First-principles data

According to r2SCAN, hexagonal PbCaLi (P-6m2) has a theoretical density of 5.47 g/cc, a formation energy with respect to competing phases of -23 meV per atom, a cohesive energy of the solid of 2.76 eV/atom and a D(EF) of 0.33 per eV per atom. At the r2SCAN level, ferroelectric NaNO2 shows a theoretical density of 2.21 g/cc, a formation energy with respect to competing phases of 29 meV per atom and a cohesive energy of the solid of 3.82 eV/atom. In the lab, it shows a density of 2.17 g/cm³. According to r2SCAN+rVV10, orthorhombic TaBiO4 (Pbcn) has a theoretical density of 8.93 g/cc, a formation energy with respect to competing phases of 36 meV per atom and a cohesive energy of the solid of 6.15 eV/atom. As measured, TaBiO4 (phase not stated) has a density of 9.149 g/cm³ (from XRD lattice parameters). According to r2SCAN, Mg3Ag6Zn (P4mm) has a theoretical density of 7.53 g/cc, a formation energy with respect to competing phases of 22 meV per atom, a cohesive energy of the solid of 2.51 eV/atom and a D(EF) of 0.27 per eV per atom. At the r2SCAN level, rock-salt TaC shows a theoretical density of 14.40 g/cc, a formation energy with respect to competing phases of -26 meV per atom and a D(EF) of 0.30 per eV per atom. As measured, TaC (Fm-3m) has a density of 14.3 g/cm³ (face-centred cubic). At the r2SCAN+rVV10 level, tetragonal AlZn2AgS4 (I-42m) shows a theoretical density of 4.06 g/cc, a formation energy with respect to competing phases of 12 meV per atom and a cohesive energy of the solid of 3.75 eV/atom. According to r2SCAN, orthorhombic Ga3Co2Ca (Cmcm) has a theoretical density of 6.20 g/cc, a formation energy with respect to competing phases of 25 meV per atom, a cohesive energy of the solid of 3.68 eV/atom and a D(EF) of 0.52 per eV per atom. According to r2SCAN+rVV10, rhombohedral Mn3LiI8 (R-3m) has a theoretical density of 5.03 g/cc, a formation energy with respect to competing phases of 14 meV per atom, a cohesive energy of the solid of 2.77 eV/atom and a D(EF) of 0.66 per eV per atom. According to r2SCAN, MgSiO3 post-perovskite (Cmcm) has a theoretical density of 4.10 g/cc, a formation energy with respect to competing phases of 246 meV per atom and a cohesive energy of the solid of 5.80 eV/atom. Measurements on MgSiO3 (phase not stated) find a density of 3.21 g/cm³ (293 K). According to r2SCAN, orthorhombic La2Te (Pnma) has a theoretical density of 6.23 g/cc, a formation energy with respect to competing phases of 119 meV per atom, a cohesive energy of the solid of 4.48 eV/atom and a D(EF) of 0.51 per eV per atom. At the r2SCAN+rVV10 level, wurtzite CdS shows a theoretical density of 4.79 g/cc, a formation energy with respect to competing phases of -396 meV per atom and a cohesive energy of the solid of 2.98 eV/atom. Experiment gives it a density of 4.82 g/cm³ (300 K) and a cohesive energy of 538 kJ/mol (heats of formation). According to r2SCAN, rhombohedral Ti4C3N (R-3m) has a theoretical density of 5.03 g/cc, a formation energy with respect to competing phases of 6 meV per atom, a cohesive energy of the solid of 7.04 eV/atom and a D(EF) of 0.18 per eV per atom. At the r2SCAN level, orthorhombic Nb3Zr (Immm) shows a theoretical density of 8.02 g/cc, a formation energy with respect to competing phases of 72 meV per atom, a cohesive energy of the solid of 6.18 eV/atom and a D(EF) of 1.52 per eV per atom. At the r2SCAN+rVV10 level, tetragonal AlHg2AgS4 (I-42m) shows a theoretical density of 5.95 g/cc, a formation energy with respect to competing phases of 27 meV per atom and a cohesive energy of the solid of 3.13 eV/atom. According to r2SCAN+rVV10, orthorhombic Ag2SrGeSe4 (I222) has a theoretical density of 5.72 g/cc, a formation energy with respect to competing phases of -7 meV per atom and a cohesive energy of the solid of 3.68 eV/atom. At the r2SCAN level, orthorhombic Sm2SiO4Se (Pbcm) shows a theoretical density of 6.60 g/cc and a formation energy with respect to competing phases of -30 meV per atom. Experiment gives it a density of 6.595 g/cm³ (orthorhombic, calculated from X-ray cell). According to PBEsol, ScTiO (P4/nmm) has a theoretical density of 4.65 g/cc, a formation energy with respect to competing phases of 5 meV per atom and a D(EF) of 0.60 per eV per atom. At the r2SCAN level, rhombohedral Cu2La3 (R-3) shows a theoretical density of 6.60 g/cc, a formation energy with respect to competing phases of 51 meV per atom, a cohesive energy of the solid of 4.00 eV/atom and a D(EF) of 1.03 per eV per atom. According to r2SCAN, cubic InCu6O8 (Fm-3m) has a theoretical density of 5.42 g/cc, a formation energy with respect to competing phases of 15 meV per atom, a cohesive energy of the solid of 4.15 eV/atom and a D(EF) of 0.15 per eV per atom. According to r2SCAN, La8Ir4Pd (C2/m) has a theoretical density of 8.07 g/cc, a formation energy with respect to competing phases of 13 meV per atom and a cohesive energy of the solid of 5.65 eV/atom. At the r2SCAN level, rhombohedral Pt2RbSe3 (R-3m) shows a theoretical density of 7.26 g/cc, a formation energy with respect to competing phases of -49 meV per atom and a cohesive energy of the solid of 4.05 eV/atom. At the r2SCAN+rVV10 level, trigonal In2Mg2S5 (P-3m1) shows a theoretical density of 3.64 g/cc, a formation energy with respect to competing phases of 41 meV per atom and a cohesive energy of the solid of 3.86 eV/atom. According to r2SCAN+U, orthorhombic NiNd2O4 (Cmce) has a theoretical density of 7.44 g/cc and a formation energy with respect to competing phases of 28 meV per atom. According to r2SCAN, double perovskite OsBa2LiO6 has a theoretical density of 7.10 g/cc, a formation energy with respect to competing phases of -71 meV per atom, a cohesive energy of the solid of 5.34 eV/atom and a D(EF) of 0.37 per eV per atom. According to r2SCAN, LiNbO3-type SnMgO3 has a theoretical density of 5.70 g/cc, a formation energy with respect to competing phases of 6 meV per atom and a cohesive energy of the solid of 5.01 eV/atom. According to r2SCAN+rVV10, alpha-V2Mg2O7 has a theoretical density of 3.43 g/cc, a formation energy with respect to competing phases of -7 meV per atom and a cohesive energy of the solid of 5.86 eV/atom. When V2Mg2O7 (triclinic, P-1) is measured, the density is 3.26 g/cm³ (calculated from unit cell, X-ray). According to r2SCAN+U, monoclinic FeMg4O5 (C2/m) has a theoretical density of 4.07 g/cc and a formation energy with respect to competing phases of 9 meV per atom. According to r2SCAN+U, monoclinic CoSrF5 (P2_1/c) has a theoretical density of 4.36 g/cc and a formation energy with respect to competing phases of -29 meV per atom. At the r2SCAN level, rhombohedral Ga2Sr3O6 (R3) shows a theoretical density of 4.62 g/cc, a formation energy with respect to competing phases of 33 meV per atom and a cohesive energy of the solid of 5.19 eV/atom. According to r2SCAN, Ba3PdIn2 (C2/c) has a theoretical density of 5.44 g/cc, a formation energy with respect to competing phases of 42 meV per atom, a cohesive energy of the solid of 3.04 eV/atom and a D(EF) of 0.65 per eV per atom. According to r2SCAN, Sc2MgSe4 spinel has a theoretical density of 4.09 g/cc, a formation energy with respect to competing phases of -6 meV per atom and a cohesive energy of the solid of 4.67 eV/atom. At the r2SCAN level, rhombohedral InYSe2 (R-3m) shows a theoretical density of 5.25 g/cc, a formation energy with respect to competing phases of 36 meV per atom and a cohesive energy of the solid of 4.41 eV/atom.